First-principles data

According to HSE06, Ta on Hf's site next to Zr on Hf's site in HfO2 [Pca21] (charge 0, spin 1/2, about C1 symmetry, nucleus: Ta with 7 O at 2.02 to 2.26 Å, part of the defect and with the most spin) (remark: transition-metal guests' couplings missed their lab check; much of the isotropic part may be the PAW potential's error; the PAW potential made test molecules' isotropic parts too large; the electron may be partly the host's own; the orbital term is left out, and may be large; the isotropic part lacks core polarization; in a test radical the isotropic part was over 25% off the all-electron value) has a principal ¹⁸¹Ta hyperfine value (smallest in size) of -353 MHz, a principal ¹⁸¹Ta hyperfine value (middle in size) of -444 MHz and a principal ¹⁸¹Ta hyperfine value (largest in size) of -624 MHz.